Computed values

amorphous HfO2 with 6.7 OH per 100 Å² of surface, reaction SiMe3(NEt2) → SiMe3* + NEt2* (with one of the surface's OH pulled off it and onto the Si, so that the unit has no bond to the surface; SiMe3(NEt2) = (diethylamino)trimethylsilane), 1.19 nm² cell, gas at 10 Pa; transition-state theory on rev-vdW-DF2//r²SCAN+rVV10 (remark: this method missed its lab check on sticking probabilities; a product has no bond to the surface, and might desorb; one patch of a glass that a learned potential made; the product can fall back, so it assumes a further step that takes 1 s; with estimated vibrations); lg(r_net / s⁻¹) per site, competing pathways excluded, T = 150 °C -15.3; lg(r_net / s⁻¹) per site, competing pathways excluded, T = 250 °C -14.5; lg(r_net / s⁻¹) per site, competing pathways excluded, T = 350 °C -14.9; lg(r_net / s⁻¹) per site, competing pathways excluded, T = 450 °C -15.2